Simulation summary

Al recoil in GaSb under +1.3% strain | VASP (LDA) | return barrier E$_{b}$: 0.281 eV | defect-pair relaxation volume: -6.42 Å3